Simulation summary

* La3Pt2 (R-3, No. 148), r2SCAN-relaxed structure: LAK ρ₀λ product along a (constant mean free path approximation) 27.7 ×10⁻¹⁶ Ω m², (ρ₀λ)_c, constant mean free path 26.5 ×10⁻¹⁶ Ω m², ρ×λ figure of merit (constant mean free path, from the isotropic average of the conductivity tensor) 27.3 ×10⁻¹⁶ Ω m²
* clean Cu(111), reaction RuO4 → RuO3* + O* at a full inhibitor layer of butylphosphonic acid (bound by BuPO3H2 → PC4H10O3* + ½ H2; 5.4 per nm²), supercell area 1.48 nm², p_gas = 10 Pa: transition-state theory on rev-vdW-DF2//r²SCAN+rVV10 (remark: not checked against measurements; a higher saddle may lie on the way; from a constrained structure, not a true saddle; the adsorbed precursor is ionized, so this holds only at about one per cell; the inhibitors move aside, over an unknown barrier; with estimated vibrations) log10 of the rate constant from the adsorbed state in s⁻¹ at 250 °C -11.9
* inward diffusion of C at the Al-terminated RuAl(100) surface, 1.4 C atoms/nm², from its most stable site up to 2.15 Å deep to that 2.15 to 4.3 Å deep: rev-vdW-DF2 + harmonic transition-state theory (remark: not checked against measurements) log₁₀[k(200 °C)/s⁻¹] -2.3, log₁₀[k(300 °C)/s⁻¹] 0.4, log₁₀[k(400 °C)/s⁻¹] 2.3
* SiO2 (amorphous, surface OH: 4.1 nm⁻²), band of the bend of OH bonded to Si (the higher in wavenumber of 2 such; one mode per cell) at the reacting site before the step O-SiHCl2* + H2O → O-SiHCl(OH)* + HCl (earlier: SiHCl3 binds at O-H and loses Cl as HCl), cell area 1.5 nm²: r²SCAN+rVV10 (remark: not checked against measurements; one small patch, and a learned potential made the glass) per-cell infrared absorption intensity for light polarized normal to the surface 0.2 km/mol
* VSi2 (P6_222, No. 180), H_{i} migration, highest saddle point along the three-dimensional migration path, H adjacent to 2 Si and 1 V: r²SCAN net Bader charge of hydrogen -0.86 e, H Bader volume 4.6 Å^3
* RuTi (Pm-3m, No. 221), copper diffusion via vacancies, substitutional on the Ti site, paired with V_Ti: r²SCAN (remark: this method missed its lab check; may not be converged with the cell's size; an upper bound) activation energy for diffusion with a frozen-in vacancy concentration 3.00 eV
* bare Ru(0001), C atom (in CO; bonded to O, and to Ru of the surface; one of 2 alike) of the adsorbed product of the step W(CO)5* → W(CO)4* + CO* (earlier: W(CO)6 dissociates at its bond to CO), coverage 0.99 per nm²: r²SCAN+rVV10 (remark: the product may have lower forms) bond length d(C-O) 1.15 Å, r(C_ads–Ru_surf) 1.88 Å, height above the topmost non-hydrogen atom of the adsorbate-free surface 2.0 Å
* pair of neutral Cd and Xe atoms in vacuum, most stable electronic state found, E = 0 for the dissociated atoms: scalar-relativistic PBE0 (remark: not checked against measurements) interaction energy ΔE_int at 2.4 Å 2.362 eV, interaction energy ΔE_int at 2.6 Å 1.358 eV, interaction energy ΔE_int at 2.8 Å 0.784 eV, interaction energy ΔE_int at 3 Å 0.448 eV, interaction energy ΔE_int at 3.25 Å 0.216 eV, interaction energy ΔE_int at 3.5 Å 0.097 eV
* amorphous In2O3, 108 O atoms, defect-free quenched configuration #3: r²SCAN with semicore states (remark: such values missed their lab check; a learned potential made the glass) ¹⁷O C_Q magnitude averaged over all sites 3.09 MHz, average absolute ¹⁷O NQCC (C_Q) across the 40 sites bonded to 3 metal cations 4.32 MHz, average absolute ¹⁷O NQCC (C_Q) across the 67 sites bonded to 4 metal cations 2.36 MHz
* 2H-MoSe2, carbon replacing molybdenum (C_{Mo}), chemical potentials referenced to the elemental phases: HSE (remark: a hybrid suits this metal reservoir poorly; not checked against measurements) formation energy for E_F in the middle of the band gap 7.32 eV, equilibrium charge state for a mid-gap Fermi level -1 e, defect formation energy of the +1 charge state for E_F at the valence band edge 7.51 eV, defect formation energy of the 0 charge state for E_F at the valence band edge 7.67 eV, defect formation energy of the -1 charge state for E_F at the valence band edge 8.03 eV, defect formation energy of the -2 charge state for E_F at the valence band edge 9.20 eV
* gaseous CrI⁺, cation of: chromium monoiodide: ωB97M-V//ωB97X-D3(BJ) lowest-energy spin multiplicity 5
* bare amorphous InGaZnO4, reaction SiH2Cl2 → SiH2Cl* + Cl* (dissociative adsorption), 1.16 nm² cell: r²SCAN+rVV10 (remark: one patch of a glass that a learned potential made; charges from the smooth valence density) total Bader charge of the atoms that came from the gas (with the products adsorbed) 0.24 e
* gas-phase reaction InMe2(vinyl) → InHMe2 + C2H2: ωB97M(2)//PBE0-D3(BJ) (remark: not checked against measurements) ΔH‡ (298 K), one step 214.0 kJ/mol
* bare TiN(100), reaction [C5H7O2]* + Ru(C6H6)(chd) → [C5H7O2]Ru(C6H6)* + chd (Ru(C6H6)(chd) = (benzene)(1,3-cyclohexadiene)ruthenium) at a full inhibitor layer of acetylacetone (enol) (bound by Hacac → C5H7O2* + ½ H2; 3.4 per nm²), less one molecule per cell,, 1.78 nm² cell: r²SCAN+rVV10 (remark: not checked against measurements; a higher saddle may lie on the way; from a constrained structure, not a true saddle) ΔE‡ relative to the separated reactants 2.50 eV
* polar orthorhombic (Pca21) Hf0.5Zr0.5O2, (001) film at -2% biaxial strain, one quasi-random Hf16Zr16O64 cell, uniform polarization reversal with oxygen crossing the cation planes, through Pbcm: DFT-LDA (remark: not checked against measurements) P_s along c (ΔP/2) 66.3 μC cm⁻²
* bilayer of α-In2Se3-type Ga2S3 (fourfold side down) on α-In2Se3-type Ga2S3 (fourfold side up) in AcBbA CbBaC stacking, registry given bottom first, anions in caps: HSE06-D3(BJ) on r²SCAN+rVV10 geometries (remark: not checked against measurements; sensitive to the layer spacing, which this method didn't relax) energy relative to AcBbA BaAcB stacking -2.63 meV per unit cell